DFT-r2SCAN gives C10H12Cl2AuN4O2 in P-1 (remark: doubtful: it includes the strain energy of another functional's geometry) a formation energy from the elements of -0.18 eV/atom. AM05 predicts that Al2 Mn1 Mo1 Pt4 in P4mm has a net magnetization of 0.00 μ_B/atom. HSE06+D3(BJ) predicts that As4 S3 Se2 in C2/c (-3.6% uniaxial deformation along [100]) has a calculated VBM–CBM gap of 1.24 eV. OFR2 gives Cr1 Cs1 Se2 in R-3m an electron effective mass of 0.42 m₀. rev-vdW-DF2 gives Ni1 Pd1 S6 Sn2 in Cm a hole eff. mass (directional harmonic avg.) of 2.235 m₀. EAM (force field) predicts that Fe3 Ni2 Pd3 Pt2 in Pm has a volume of 12.8 A^3/atom. DFT-PBEsol predicts that bismuth(III) phosphate in I4$_{1}$/a has an electron effective mass of 0.61 m₀. DFT-PBEsol gives Co1 Mn1 Ni3 Pt4 in Imm2 (under biaxial strain of +3% in the (001) plane) a longest Ni bond length in the first coordination shell of 2.818 Å and a (001) out-of-plane strain of -2.147 %. HSE06+D3 predicts that H1 In1 S1 in Pm (-2% uniaxial deformation along [001]) has a volume of 22.4 A^3/atom. vdW-DF gives Cu3 Mo1 Ni3 Ru1 in Aem2 (remark: doubtful: it includes the strain energy of another functional's geometry) a formation energy from the elements of 0.19 eV/atom. BEEF-vdW gives Ag3 Au1 Ba2 Pb4 in P-4m2 a DOS within ~0.2 eV of E$_{F}$ of 0.542 states/eV per atom. DFT-HSE06 predicts that BaCaTaNbO6 in F-43m (+3% uniaxial strain along [001]) has a calculated VBM–CBM gap of 0.00 eV. DFT-r2SCAN gives Y3O4Br in P4/mmm a hole eff. mass (directional harmonic avg.) of 1.156 m₀. optB88-vdW gives Ag1 Au5 Bi2 Ga2 in P3m1 a DOS within ~0.2 eV of E$_{F}$ of 0.382 states/eV per atom. vdW-DF2 gives germanium carbide in Imm2 a DOS within ~0.2 eV of E$_{F}$ of 0.244 states/eV per atom. optB88-vdW predicts that Ag1 Ni1 in Pmma (spins antiparallel between neighbouring (010) planes) (remark: doubtful: it includes the strain energy of another functional's geometry) has an E − E(FM start) of 3.13 meV per Ni atom. TASK gives Ga3 N8 Y5 in C222 (using the Sc$_{5}$Ga$_{3}$N$_{8}$ cell parameters) a median photon energy hν for optical transitions of 7.964 eV. DFT-PBEsol predicts that Al7 As3 Bi4 in R3m has a volume of 27.9 A^3/atom. PBEsol+DMFT predicts that bcc niobium metal (strained +5.4% in shear between [110] and [001]) has a highest long-lived on-site d-electron moment in the paramagnetic (PM) phase of 0.148 μB, a largest instantaneous d-electron local moment of 1.744 μB and a QP mass enhancement of 1.122. RS-DDH gives Au1 H6 Li1 Rb2 in I4/mmm (-1% uniaxial deformation along [100]) a calculated minimum direct energy gap of 4.681 eV. r²SCAN+D3(BJ) gives C28Cl14O6 in P21/c (remark: doubtful: it includes the strain energy of another functional's geometry) a formation energy from the elements of -0.22 eV/atom. DFT-PBE predicts that Mn2 Nd1 Ni8 Sm1 in Pmmm (remark: 4f levels left out) has a calculated E$_{g}$ sampled on the k-grid (possibly larger than the full-zone gap, set to 0 when less than 0.1 eV) of 0.00 eV. BEEF-vdW gives IrPb2 in Fm-3m a DOS within ~0.2 eV of E$_{F}$ of 0.458 states/eV per atom, an average Fermi velocity of 7.080 10⁵ m/s, a G$_{Hill}$ of 23.26 GPa, a Young's modulus (Voigt–Reuss–Hill average) of 63.17 GPa, a C$_{11}$ of 119.6 GPa and a C$_{12}$ of 51.55 GPa. DFT-HSE06 predicts that KCO2H in Cmcm has a calculated VBM–CBM gap of 6.20 eV.